When MgCdTe2 (I-42d) (+3% uniaxial strain along [001], other dimensions held) is calculated with PBE0, the calculated energy band gap is 2.88 eV.

We ran r2SCAN meta-GGA on tetragonal palladium calcium selenide Pd5CaSe (P4/mmm, tetragonal) and found that its calculated energy band gap is 0.00 eV.

When rock-salt SrSe (Fm-3m) is calculated with GW (G0W0 from PBE), the calculated energy band gap is 3.47 eV. Measurements on it find a band gap of 3.81 eV (NaCl type, single crystal, 2 K, indirect, X conduction band to Γ valence band).

We ran r2SCAN meta-GGA on rhombohedral tantalum germanide Ta4Ge3 (R3m, rhombohedral) and found that its calculated energy band gap is 0.00 eV.

We ran BLYP on rhombohedral niobium vanadium molybdenum sulfide NbV2MoS6 (R3, rhombohedral) (biaxial ε∥ = +1%, (0001) plane) (remark: doubtful: it relaxed to a cell whose proportions differ from the given one's by over 8%) and found that its calculated energy band gap is 0.00 eV.

We ran rSCAN on rhombohedral Tl3SbO3 (R3m, rhombohedral) and found that its calculated energy band gap is 1.47 eV.

We ran HSEsol on rhombohedral Mg2SnGeO6 (R3, rhombohedral) and found that its calculated energy band gap is 4.26 eV.

When monoclinic SnGe3Si2N8 (Pm, monoclinic) (applied [001]–[010] shear of +3%) is calculated with HSE06@PBE, the calculated energy band gap is 3.39 eV.

We ran GGA-PBEsol on monoclinic Be3Zn3S4Se2 (Cm, monoclinic) ([001] axis strained uniaxially by -0.5%) and found that its calculated energy band gap is 2.73 eV.

When trigonal titanium oxide TiO2 (P3221, trigonal) (at the lattice parameters of SnO2) is calculated with r2SCAN meta-GGA, the calculated energy band gap is 3.94 eV. In experiments on TiO2 (TiO2(B)), the band gap is 3.0 eV (n-type).

When W6RhPt (P4/mmm) (+1% biaxial strain in the (001) plane) is calculated with GGA-PBEsol, the calculated energy band gap is 0.00 eV.

We ran MS2 on GeSi3O8 (C2) and found that its calculated energy band gap is 5.21 eV.

We ran optB88-vdW on rhombohedral magnesium zinc oxide Mg5Zn2O7 (R-3m, rhombohedral) and found that its calculated energy band gap is 3.43 eV.

We ran GGA-PBE on monoclinic yttrium scandium oxide YScO3 (P2/m, monoclinic) (at the lattice parameters of LaScO3) and found that its calculated energy band gap is 3.16 eV. In the lab, YScO3 (phase not stated) shows a band gap of 5.8 eV (film, co-sputtered on Ge).

When monoclinic platinum palladium nickel silicide Pt2PdNiSi4 (Pm, monoclinic) (12 GPa) is calculated with DFT-LDA, the calculated energy band gap is 0.00 eV.

We ran GGA-PBE on tetragonal Mn-Fe-Pd-Ni compound MnFePd3Ni3 (P4mm, tetragonal) (biaxial ε∥ = -0.5%, (001) plane) and found that its calculated energy band gap is 0.00 eV.